Simulation summary

monoclinic Mo₂Zr₂CN (P2/m)
functional: SevenNet-0 (machine-learned potential)
remark: without LO-TO splitting
maximum zone-center phonon frequency (no LO-TO splitting): 638 cm⁻¹

orthorhombic Mo₂BC (Amm2)
functional: PBEsol
remark: without LO-TO splitting
maximum zone-center phonon frequency (no LO-TO splitting): 602 cm⁻¹

TiMo2Al9 (Fmmm)
functional: PBEsol
remark: without LO-TO splitting
maximum zone-center phonon frequency (no LO-TO splitting): 406 cm⁻¹

trigonal ordered GaP₀.₅As₀.₅ (P3m1), under +2.25% shear between [11-20] and [1-100]
functional: MACE-MPA-0+D3(BJ) (machine-learned potential)
remark: without LO-TO splitting
maximum zone-center phonon frequency (no LO-TO splitting): 365 cm⁻¹

tetragonal ordered Mg₀.₇₅Zn₀.₂₅Se (I-42m)
functional: PBEsol
remark: without LO-TO splitting
maximum zone-center phonon frequency (no LO-TO splitting): 303 cm⁻¹

B19 IrW, -0.75% equibiaxial strain in (010)
functional: r²SCAN
remark: without LO-TO splitting
maximum zone-center phonon frequency (no LO-TO splitting): 193 cm⁻¹

In2TeSe (P-6m2)
functional: LDA
remark: without LO-TO splitting
maximum zone-center phonon frequency (no LO-TO splitting): 214 cm⁻¹

Ta3B4 (Immm)
functional: PBEsol
remark: without LO-TO splitting
maximum zone-center phonon frequency (no LO-TO splitting): 779 cm⁻¹